beta-HgS (F-43m), (110) surface, 6.3 Å film by PBEsol => CBM depth below vacuum 4.67 eV
Sn₄Te₃S₃Se₂, isolated sheet by HSE06 => calculated energy gap 0.00 eV
BiNa₃O₄ (P2/c), Sn on the Bi site (Sn_Bi), substitution level 1/4 by PBEsol => total magnetic moment per cell 1 μ_B, largest single-site spin moment (m_max) 0.307 μ_B
BiZn (Pbca), (001)-oriented surface, slab thickness = 12.7 Å by PBE => density of states within about 0.2 eV of the Fermi energy 0.172 states/eV per atom
WNbS₂Se₂ (Cm) by PBE+D3(BJ) => bulk modulus B0 59 GPa
ZnMg₃Se₃S (Amm2) by PBEsol => average distance between Se and its 6 nearest neighbours 2.708 angstrom
W4SSe7 (P3m1), neutral S-on-Se antisite (site 6 of 7), 36-atom cell, from the pure elements by PET-OMAD-S+D3(BJ) (machine-learned potential) => defect formation enthalpy ΔHf -0.68 eV
NbTaLiNaO₆ (R3) by PBE => enthalpy of formation -2.62 eV atom⁻¹
B2 CaCd (Pm-3m), (110) surface, 16.0 Å film by PBEsol => surface energy γ 0.71 J/m^2
Sn4SeS7 (P3m1) by r²SCAN+D3(BJ) => mass density 4.592 g/cm^3, mean NN distance 2.581 angstrom, a-axis length 7.359 angstrom, cell parameter along the c axis 6.002 angstrom, average distance between S and its 3 nearest neighbours 2.574 angstrom, average distance between Se and its 3 nearest neighbours 2.676 angstrom
delta-HfN, (001)-oriented surface, slab thickness = 6.8 Å by PBE => mean NN distance 2.212 angstrom, film thickness t from the outermost nuclear positions 4.751 angstrom, shortest nearest-neighbor distance 2.142 angstrom
Sn₃TiS₄Te₂Se₂ (C2/m) by TPSS (remark: doubtful: it includes the strain energy of another functional's geometry) => enthalpy of formation -0.52 eV atom⁻¹